Simulation summary

gas-phase dissociation Te(tBu)Cl⁺ → Te(tBu) + Cl⁺; ωB97M-V//ωB97X-D3(BJ) (remark: not checked against measurements); dissociation energy at 0 K 7.72 eV
amorphous In-Zn oxide (In:Zn = 5:1), O atom (bonded to 4 In; 2.82 Å from the defect) at an O vacancy holding one H (charge -1; as H on metal; the missing O was bonded to 3 In; nearest metals In at 1.8 Å, In at 2.1 Å, In at 2.4 Å, In at 3.4 Å and In at 3.6 Å); DFT-r2SCAN (remark: such values missed their lab check; a learned potential made the glass; it may ionize in a larger cell; metals trap two of the electrons, and in HSE06 such forms are almost never as stable as charge +1); quadrupole coupling C_Q of ¹⁷O 2.11 MHz; field-gradient asymmetry η 0.40
post-reaction complex of the gas-phase protolysis HfH3(CH3O) + H2 → HfH4 + CH3OH, spin singlet; ωB97M-V//ωB97X-D3(BJ) (remark: not checked against measurements); enthalpy at 298 K relative to the separated reactants 131.9 kJ/mol
I loss from SiIN(C(CH3)(NCH3))(CH3)* to give SiN(C(CH3)(NCH3))(CH3)* + I* on the Co/Si-terminated (110) facet of CoSi2; optB88-vdW//rev-vdW-DF2 (remark: not checked against measurements); reaction energy (each species adsorbed separately) -0.46 eV